Simulation summary

The (110) surface of CsBaIrH6 (F-43m, cubic) (8.8 Å thick film) was studied in HSE, where its distance between the film's outermost nuclei equals 7.971 Å and its shortest distance between two atoms equals 1.655 Å.
Within GGA-PBEsol, Sc4CNO2 (I4/mmm) is found to have a density of states within about 0.4 eV of the Fermi level of 0.201 states/eV per atom.
A neutral Se vacancy (site 4 of 5) in Pb2Se5 (P1, triclinic) (simulation box of 35 atoms) was studied in BEEF-vdW, where its calculated widest gap near the Fermi level equals 0.448 eV and its calculated gap between filled and empty levels equals 0.448 eV.
Within HISS+SOC, a freestanding sheet of nickel disulphide is found to have a calculated widest gap near the Fermi level of 3.238 eV and a calculated gap between filled and empty levels of 3.238 eV.
Within r2SCAN+SOC, Zn3In2Ge3N8 (Cmm2, orthorhombic) is found to have a density of states within about 0.4 eV of the Fermi level of 0.071 states/eV per atom.
The (11-20) surface of Ag3Cu2Al3 (P3m1, trigonal) (5.7 Å thick film) was studied in HSE, where its calculated band gap equals 0.00 eV.
Within LDA, a neutral P vacancy (site 2 of 4) in InAl4P4As (Imm2, orthorhombic) (30-atom cell, chemical potentials of the pure elements) (remark: doubtful: it includes the strain energy of another functional's geometry) is found to have a formation energy of 4.35 eV.
Within r²SCAN, the (010) surface of Hg2Zn3Te5 (Cm, monoclinic) (4.4 Å thick film) is found to have an ionization potential of 5.45 eV.
Within r²SCAN, the (010) surface of EuIrSn2 (Cmcm, orthorhombic) (11.0 Å thick film) is found to have a density of states within about 0.2 eV of the Fermi level of 0.941 states/eV per atom, a spin polarisation near the Fermi level of 60.41 % and a largest spin moment on one atom of 6.539 μB.
Cd incorporated on the In sublattice in PdAu3In (C2/c, monoclinic) (substituted fraction x = 1/6) was studied in GGA-PBEsol, where its substitution energy equals 0.21 eV.
Mg4TiIn (Amm2, orthorhombic) was studied in r²SCAN, where its formation energy equals 0.04 eV per atom.
Ir3Pt (I4/mmm) was studied in rev-vdW-DF2, where its density of states within about 0.4 eV of the Fermi level equals 1.111 states/eV per atom.